Task: estimate the HISS result for cubic CoRh7 in Fm-3m (remark: not the ground state).
Answer: magnetic moment 0.43 μB/atom

Q: What does DFT (r2SCAN) give for FeTe in P63/mmc?
A: The magnetic moment is 1.41 μB/atom.

Q: What does DFT (PBEsol) give for FeC2 in Pnnm (on the lattice of FeN2)?
A: The magnetic moment is 0.12 μB/atom.

Task: estimate the hybrid DFT (HSE06) result for hexagonal CoNi5 in P-62m (using the CoPd5 cell parameters) (remark: doubtful: the run may have ended in a false, metastable or unconverged electronic or spin state).
Answer: magnetic moment 1.19 μB/atom

Q: What does DFT (PBEsol) give for cubic Cs2SrMnBr6 in Fm-3m?
A: The magnetic moment is 0.50 μB/atom.

Q: What does DFT (PBEsol) give for Ni2SnPbO6 in R3?
A: The magnetic moment is 0.40 μB/atom.

Task: estimate the DFT (r2SCAN) result for GdGeO in C2/m (on the lattice of GdSiO).
Answer: magnetic moment 0.00 μB/atom

Task: estimate the hybrid DFT (HSE06) result for IrPdO4 in Cmmm.
Answer: magnetic moment 0.23 μB/atom